Calculated properties

compound	symmetry	system	functional	remark	result
gas-phase dissociation SnH3Me → SnH3 + CH3	-	-	ωB97M-V//ωB97X-D3(BJ)	not checked against measurements	dissociation energy at 0 K 2.92 eV
(111)-oriented TiN with O on every N site of the next growth layer and H attached to one of every three such O atoms	-	Mo atom (bonded to 6 F, and to Ti of the surface) of intact adsorbed MoF6, adsorbed at an areal density of 1.08/nm²	r2SCAN ΔSCF on r2SCAN+rVV10 geometries	its lab check passed, but had no case like this; an idealized termination; may be in another magnetic state; its calibration, in a metal, may not carry over; a bond of the surface opens; less sure for a transition metal in a compound	Fermi-referenced Mo 3d5/2 XPS binding energy calibrated to a single measured peak 229.28 eV
amorphous HfO2 with 6.7 OH per nm²	-	reaction O-H* + HfCp(NMe2)3 → O-Hf(C5H5)(NMe2)2* + HNMe2 (HfCp(NMe2)3 = (cyclopentadienyl)tris(dimethylamido)hafnium) at a full inhibitor layer of benzenethiol (bound by PhSH + OH* → C6H5S* + H2O; 4.2 per nm²), less one molecule per cell,, 1.19 nm² cell, gas at 10 Pa	transition-state theory on rev-vdW-DF2//r2SCAN+rVV10	not checked against measurements; a surface atom is drawn up, over an unknown barrier; from a constrained structure, not a true saddle; one patch of a glass that a learned potential made; the true top may be higher; with estimated vibrations	Ea(from adsorbed state, 250 °C) in the Arrhenius rate law 0.97 eV; log10(k/s⁻¹) from the adsorbed state at 250 °C -1.3; decadic logarithm of the reverse reaction rate constant, k in s⁻¹, at 250 °C 7.8; log10 of the probability of reaction per gas-surface collision at 250 °C -14.1
gas-phase dissociative ionization e⁻ + RuCpH → RuH + Cp⁺ + 2 e⁻	-	-	PBE0-D3(BJ)//ωB97X-D3(BJ)	not checked against measurements	thermodynamic energy threshold E_thr at 0 K 11.84 eV
6-cation-layer α-Al2O3(11-20) slab (corundum, R-3c) in vacuum	-	indexed with a = 4.8 Å, b = 4.8 Å, c = 13.0 Å, coverage of 2 HCl per 36 Å² on each surface	one-shot HSE06 on r2SCAN+rVV10 orbitals and geometries	not checked against measurements	surface formation energy (mean of both faces, relative to the crystal and free HCl at 0 K) 0.6 J/m²; E − E(bulk R-3c corundum + free HCl) at 0 K 116.1 meV per cation; integral adsorption energy per HCl, starting from the uncovered film (negative for exothermic uptake) -1.663 eV
amorphous ternary oxide containing indium and zinc in a mole ratio of 1 to 1	-	O atom (bonded to 3 In and 1 Zn; 3.69 Å from the defect) at an O vacancy (charge 0; the missing O was bonded to 2 In and 1 Zn; nearest metals Zn at 1.7 Å, In at 1.7 Å, In at 2.1 Å, In at 3.2 Å and In at 3.4 Å)	LAK on r2SCAN geometries	such values missed their lab check; a learned potential made the glass; the sign means little, as η is near 1	electric quadrupole coupling constant C_Q of the O-17 nucleus -1.91 MHz
rock salt Al0.67Sc0.33N with Gd on 16.7% of the cation sites	-	stress-free, one quasi-random Al24Sc16Gd8N48 cell	PBEsol	the same calculation in r2SCAN+rVV10 missed its lab check	ΔE vs. wurtzite (B4) 74.6 meV per formula unit
gaseous LiF	-	name: lithium fluoride	PBE0-D3(BJ)//ωB97X-D3(BJ)	this method's mean absolute error is over its lab check's limit	adiabatic electron affinity (AEA) 0.47 eV
Mg4Rh7P6	Im-3m	r2SCAN structure	HSE06 + Boltzmann transport with a constant mean free path	not checked against measurements	transverse ordinary magnetoresistance Δρ/ρ0 (three-axis mean, B × mean free path = 100 T·nm) 0.72 %; transverse ordinary magnetoresistance Δρ/ρ0 (three-axis mean, B × mean free path = 1000 T·nm) 19 %; orbital LMR at B × MFP = 100 T nm (mean of three axes) 0.38 %; orbital LMR at B × MFP = 1000 T nm (mean of three axes) 8.5 %
gaseous SiH2(NiPr2)	-	name: (diisopropylamido)dihydridosilicon	binary-encounter-Bethe (BEB) theory on Hartree-Fock orbitals with an ωB97M-V threshold	not checked against measurements	total ionisation cross section σ_ion for 8 eV electrons 0.259 Å²; total ionisation cross section σ_ion for 10 eV electrons 0.671 Å²; total ionisation cross section σ_ion for 12 eV electrons 1.17 Å²; total ionisation cross section σ_ion for 15 eV electrons 2.85 Å²; total ionisation cross section σ_ion for 20 eV electrons 7.56 Å²; total ionisation cross section σ_ion for 30 eV electrons 14.7 Å²
HF-mediated Si–N bond cleavage in the Si(NH2)2F-NHSiH3 cluster model of SiN_x in water	-	1 further explicit water, etchant at 1 mol/L, associative path	LC-ωPBE-D3(BJ)/SMD//B3LYP-D4	this method missed its lab check	relative Gibbs energy of the post-reaction complex (25 °C, separated reactants as zero) -76.7 kJ mol⁻¹
gas-phase dissociative electron attachment e⁻ + GeH3(OtBu) → GeH2(OtBu)⁻ + H	-	-	PBE0-D3(BJ)//ωB97X-D3(BJ)	not checked against measurements	thermodynamic energy threshold E_thr at 0 K 1.63 eV
gas-phase reaction InH2(OEt) → InH2(OH) + C2H4	-	-	PBE0-D3(BJ)	not checked against measurements	enthalpy of activation at 298 K (one step) 243.8 kJ mol⁻¹; STS − S_reactants at 298 K and 1 bar, single step 0 J/(mol K)
α-quartz SiO2	P3221	N on O's site next to interstitial Cu, charge +2, spin 1, about C1 symmetry, nucleus: O with 2 Si at 1.64 to 1.66 Å, 2.52 Å from the atom with the most spin	r2SCAN on HSE06 geometries	in a test radical the isotropic part was over 25% off the all-electron value	¹⁷O Fermi contact term -15.8 MHz; b(¹⁷O) in A∥ = a + 2b -5.27 MHz
zincblende AlN with 50% Lu cation substitution	-	cell and ions relaxed to zero stress, single Al24Lu24N48 SQS cell	r2SCAN+rVV10	not checked against measurements	ΔE vs. wurtzite (B4) 145.4 meV per formula unit
Ru (0001), bare	-	reaction RuCpEt(CO)2 → C9H9O2Ru* + H* (by C-H scission; RuCpEt(CO)2 = dicarbonyl(cyclopentadienyl)(ethyl)ruthenium) at a full inhibitor layer of acetic acid (bound by AcOH → C2H3O2* + ½ H2; 7.6 per nm²), less one molecule per cell,, supercell area of 1.57 nm²	rev-vdW-DF2//r2SCAN+rVV10	not checked against measurements; a product has no bond to the surface, and might desorb; other bonds change too	ΔE, separated reactants → adsorbed products 0.77 eV
gaseous vinyltrimethylsilane (SiMe3(vinyl))	-	C atom (bonded to 3 H and Si; one of 3 alike), isolated molecule	r2SCAN+rVV10	-	r(C-H) 1.09 Å; r(C-Si) 1.87 Å
gas-phase reaction ZnCl2(SMe2) → ZnCl2 + Me2S	-	-	ωB97M(2)//PBE0-D3(BJ)	not checked against measurements	DH_298 (bond dissociation enthalpy) 72.4 kJ mol⁻¹
tetragonal (P42/nmc) HfO2 with Al on 12.5% of the cation sites and compensating vacancies on 3.12% of the O sites, with the dopants clustered on neighbouring sites	-	fully relaxed Hf28Al4O62 supercell	r2SCAN	not checked against measurements; the tetragonal cell is distorted, and is tetragonal only on average	smallest pseudocubic lattice constant 5.029 Å; intermediate pseudocubic lattice parameter 5.048 Å; pseudocubic long-axis length 5.221 Å
bare (0001)-oriented cobalt surface	-	ordered monolayer of the thiol C11H24S (R-SH → RS* + ½ H2, R = undecyl), 5.44 × 10¹⁴ molecules/cm², 2 per cell	rev-vdW-DF2	not checked against measurements; uncertain by about 0.2 μB	change in the ferromagnetic slab's spin magnetic moment on monolayer formation -0.5 μB per molecule
amorphous In-Ga-Zn-O (In:Ga:Zn = 1:3:6)	-	O atom (bonded to 1 Ga and 3 Zn; 3.56 Å from the defect) at interstitial H (charge +1; as a hydroxyl; nearest metals Ga at 2.4 Å, Zn at 2.4 Å, Ga at 2.6 Å, In at 2.9 Å and Ga at 3.1 Å)	r2SCAN	such values missed their lab check; a learned potential made the glass	electric quadrupole coupling constant C_Q of the O-17 nucleus -2.15 MHz; η (EFG) 0.79
rutile SnO2(110) pre-fluorinated to 4.7 terminal and 4.7 bridging F per nm², with 6.2 HF per nm² subsequently adsorbed	-	removal of one surface atom as SnF4(g), cell area 1.29 nm²	HSE06//r2SCAN+rVV10	not checked against measurements; a rebuilt layer, which a real surface needn't reach; an upper bound; sensitive to the slab's thickness	lowest-energy removal cost among the sites examined, any ligands taken off the surface 1.67 eV
solid Ga(PMe3)ClH2	-	molecular solid, space group P21, 2 formula units in the primitive cell	rev-vdW-DF2	this method missed its lab check on differences between like compounds; probably too high, as the crystal has no thermal expansion or disorder	molar sublimation entropy Δ_subS_m(298 K, 1 bar) 193 J/(mol K)
gaseous Ir(C2H4)	-	name: (ethylene)iridium	ωB97M-V without VV10//ωB97X-D3(BJ)	not checked against measurements	orientationally averaged static electronic polarizability 10.1 Å^3
Pt(001)/P4mm-PbTiO3(001)/Pt(001) junction in short circuit	-	17 cation planes thick, ending in PbO, fcc Pt strained to fit the film, abrupt single-domain model, with Ca in place of all the outermost cations at its top interface, polarized toward the top interface, planes counted from the interface that the polarization points away from	r2SCAN+rVV10	not checked against measurements	out-of-plane polar displacement of cations relative to anions in cation layer 13 0.26 Å; out-of-plane polar displacement of cations relative to anions in cation layer 14 0.21 Å; out-of-plane polar displacement of cations relative to anions in cation layer 15 0.25 Å; out-of-plane polar displacement of cations relative to anions in cation layer 16 0.18 Å; out-of-plane polar displacement of cations relative to anions in cation layer 17 -0.01 Å
the gas-phase dissociation SiCl2(OSiH3)⁻ → SiCl(OSiH3) + Cl⁻	-	-	ωB97M-V//ωB97X-D3(BJ)	not checked against measurements	reaction energy for dissociation at 0 K 1.85 eV
Ge(110) with a monolayer of H (one on each outermost Ge atom)	-	etch step (*Ge)(*GeH)2GeCl + HCl(g) → (*Ge)(*GeH)GeCl2 + *GeH2 (HCl breaking the Ge-Ge chain bond), in-plane cell area of 1.36 nm²	r2SCAN+rVV10	-	outward surface dipole change per cell from before to after the step, with any gas-phase product removed -0.15 e Å
a free-standing (100) film of 4 cation layers cut from polar orthorhombic (Pca21) ZrO2	-	polar axis c, with 2 × (O replaced by 2 F) on each face per 26 Å² cell	r2SCAN+rVV10	not checked against measurements	surface stress fxx (x along the 5.06 Å cell edge, tensile > 0) 0.40 N/m; transverse surface stress (90° to the 5.06 Å cell axis, tensile > 0) -0.45 N/m; magnitude of the shear component of the surface stress along the 5.06 Å axis 0.75 N/m
Pca2₁ ZrO2 with 6.25% Ga on cation sites and 3.12% F on anion sites	-	at zero stress, single quasirandom Zr30Ga2O62F2 supercell without domain walls, tensor axes: 1 long axis, 3 along P (P = 0 in fluorite)	r2SCAN+rVV10	not checked against measurements	piezoelectric coefficient e33 -1.69 C/m2; piezoelectric coefficient e31 -2.09 C/m2; piezoelectric coefficient e32 -1.95 C/m2; piezoelectric coefficient e15 -0.43 C/m2; piezoelectric coefficient e24 0.81 C/m2
dissociation of adsorbed Ir(C2H5)Cl2 into adsorbed Ir(C2H4)Cl2 and H on Ir(111)	-	-	RPBE//rev-vdW-DF2	further bonds break past the saddle	activation energy from the adsorbed reactant 0.19 eV
gas-phase dissociation Si(CH2SiMe3)(OMe)3 → Si(CH2SiMe3)(OMe)2 + OCH3	-	-	r2SCAN-D4//ωB97X-D3(BJ)	not checked against measurements	dissociation energy at 0 K 4.87 eV
amorphous form of Ga2O3	-	O atom (bonded to 3 Ga at 1.87 to 1.97 Å), non-defective cell, melt-quench realization 3	r2SCAN	such values missed their lab check; a learned potential made the glass	electric quadrupole coupling constant C_Q of the O-17 nucleus 5.79 MHz; η (EFG) 0.86